Simulation summary

According to r2SCAN, the 3C polytype of SiC (F-43m) in which aluminum substitutes for 0.926% of the carbon atoms (4.5×10²⁰ dopants per cm³) (periodic array of neutral dopants, at the undoped r2SCAN lattice, no spin-orbit coupling) (remark: not checked against measurements) has a computed center of gravity of the minority-spin in-gap impurity band relative to the valence-band maximum of 1.22 eV, a computed lower edge of the minority-spin impurity band in the gap relative to the VBM of 1.17 eV, a computed minority-spin in-gap impurity band maximum above the valence band edge of 1.28 eV, a fractional occupancy of the in-gap impurity band in the minority-spin channel of 67 %, a projection of the spin-down (minority) in-gap impurity band onto the Al atom of 20 % and a weight on the first coordination shell of Al of the minority-spin impurity band (IB) within the bandgap of 30 %.
At the LAK on r2SCAN+rVV10 geometries level, 2H-stacked MoSe2 (P63/mmc) in which nitrogen substitutes for 2.08% of the selenium atoms (impurity density 6.7×10²⁰ cm⁻³) (bulk layered crystal, periodic array of neutral dopants, at the undoped r2SCAN+rVV10 lattice, no spin-orbit coupling) (remark: not checked against measurements; its carriers are neither clearly free nor bound; the valence band edge is ill-defined) shows a computed center of gravity of the minority-spin in-gap impurity band relative to the valence-band maximum of 0.15 eV, a computed lower edge of the minority-spin impurity band in the gap relative to the VBM of 0.06 eV, a computed minority-spin in-gap impurity band maximum above the valence band edge of 0.28 eV, a fractional occupancy of the in-gap impurity band in the minority-spin channel of 10 %, a projection of the spin-down (minority) in-gap impurity band onto the N atom of 12 % and a weight on the first coordination shell of N of the minority-spin impurity band (IB) within the bandgap of 16 %.
At the LAK on r2SCAN geometries level, the 3C polytype of SiC (F-43m) in which indium substitutes for 1.56% of the silicon atoms (7.6×10²⁰ dopants per cm³) (periodic array of neutral dopants, at the undoped r2SCAN lattice, no spin-orbit coupling) (remark: not checked against measurements; its carriers are neither clearly free nor bound; the valence band edge is ill-defined) shows a computed center of gravity of the minority-spin in-gap impurity band relative to the valence-band maximum of 0.20 eV, a computed lower edge of the minority-spin impurity band in the gap relative to the VBM of 0.09 eV, a computed minority-spin in-gap impurity band maximum above the valence band edge of 0.30 eV, a fractional occupancy of the in-gap impurity band in the minority-spin channel of 52 %, a projection of the spin-down (minority) in-gap impurity band onto the In atom of 13 % and a weight on the first coordination shell of In of the minority-spin impurity band (IB) within the bandgap of 30 %.
At the HSE06 on r2SCAN geometries level, the 3C polytype of SiC (F-43m) with aluminum substituting for 6.25% of the carbon at a dopant density of 3.0×10²¹ cm⁻³ (periodic array of neutral dopants, at the undoped r2SCAN lattice, no spin-orbit coupling) (remark: not checked against measurements; the valence band edge is ill-defined) shows a computed center of gravity of the minority-spin in-gap impurity band relative to the valence-band maximum of 1.45 eV, a computed lower edge of the minority-spin impurity band in the gap relative to the VBM of 1.00 eV, a computed minority-spin in-gap impurity band maximum above the valence band edge of 1.96 eV, a fractional occupancy of the in-gap impurity band in the minority-spin channel of 67 %, a projection of the spin-down (minority) in-gap impurity band onto the Al atom of 21 % and a weight on the first coordination shell of Al of the minority-spin impurity band (IB) within the bandgap of 32 %.